Measurements on MnI2 (P-3m1) find a formation enthalpy of -59 kcal/mol (298 K). According to r2SCAN+U+rVV10, the manganese iodide MnI2 in Pbcn has an enthalpy of formation of -0.8 eV atom⁻¹.
In the lab, Ca(ClO4)2 (Pbca) shows a formation enthalpy of -176.09 kcal/mol (298 K). According to DFT (r2SCAN), Ca(ClO4)2 in P-42m has an enthalpy of formation of -0.7 eV atom⁻¹.
At the DFT (r2SCAN) level, intermetallic LiHf2Zr3Ga3 in P63/mcm shows an enthalpy of formation of -0.4 eV atom⁻¹.
At the r2SCAN+rVV10 level, the cesium lithium cadmium telluride CsLiCd3Te4 in R3m shows an enthalpy of formation of -0.8 eV atom⁻¹.
At the DFT (r2SCAN) level, intermetallic Li3In in Fm-3m shows an enthalpy of formation of -0.3 eV atom⁻¹.
According to r2SCAN+rVV10, Na2Mg3C6Cl8 in P-3m1 has an enthalpy of formation of -1.5 eV atom⁻¹.
At the DFT (r2SCAN) level, the strontium iridium silicide Sr2IrSi5 in Amm2 shows an enthalpy of formation of -0.6 eV atom⁻¹.
According to r2SCANh, the potassium uranium vanadium oxide KUVO6 in Cmme has an enthalpy of formation of -2.9 eV atom⁻¹.
At the DFT (LDA) level, the barium strontium tin nitride Ba2SrSnN in R-3m shows an enthalpy of formation of -0.8 eV atom⁻¹.
According to r2SCAN+U, As2FeKO7 in P21 has an enthalpy of formation of -1.7 eV atom⁻¹.
According to r2SCAN+rVV10, Br3Hg2I in Pmc21 has an enthalpy of formation of -0.5 eV atom⁻¹.
According to r2SCAN+U, the strontium iron oxide SrFe2O4 in P-1 has an enthalpy of formation of -2.1 eV atom⁻¹.
According to r2SCAN+D3, the lanthanum aluminum carbide LaAl3C3 in P63/mmc has an enthalpy of formation of -0.3 eV atom⁻¹.
According to r2SCAN+D4, Cl2HSb in P21/m has an enthalpy of formation of -0.6 eV atom⁻¹.
At the DFT (r2SCAN) level, the calcium osmium oxide Ca2Os2O7 in Imm2 shows an enthalpy of formation of -2.0 eV atom⁻¹.
According to hybrid DFT (HSE06), the barium hafnium nitride BaHfN2 in P4/nmm has an enthalpy of formation of -1.4 eV atom⁻¹.
At the r2SCAN+rVV10 level, the potassium silver palladium chloride KAgPdCl6 in R3 shows an enthalpy of formation of -1.0 eV atom⁻¹.
According to DFT (r2SCAN), the thallium tantalum sulfide Tl3TaS4 in P-43m has an enthalpy of formation of -0.7 eV atom⁻¹.
At the DFT (r2SCAN) level, the thallium tantalum selenide Tl3TaSe4 in P-43m shows an enthalpy of formation of -0.6 eV atom⁻¹.
At the r2SCAN+rVV10 level, RbKPd in F-43m shows an enthalpy of formation of 0.2 eV atom⁻¹.
At the DFT (PBE) level, the manganese platinum antimonide Mn5Pt3Sb4 in P-43m shows an enthalpy of formation of -0.2 eV atom⁻¹.
At the DFT (r2SCAN) level, B4NScY2 in R-3m shows an enthalpy of formation of -1.0 eV atom⁻¹.
According to DFT (r2SCAN), the rubidium manganese chromium sulfide RbMnCrS2 in I-4m2 has an enthalpy of formation of -1.1 eV atom⁻¹.
At the DFT (r2SCAN) level, As2O6Tl in P-31m shows an enthalpy of formation of -1.2 eV atom⁻¹.